Computed values

PBEsol gives Cr4YC4 (I4/m) an electronic density of states near the Fermi level (within about 0.2 eV) of 0.844 states/eV per atom, a spin polarization ratio near the Fermi energy of 2.33 % and a maximum local spin moment of 0.075 μB. vdW-DF-C09 predicts that Ga3Co2Zr3 (P-62m) (+6.75% [1-100]/[0001] shear strain) has an electronic density of states near the Fermi level (within about 0.2 eV) of 0.583 states/eV per atom.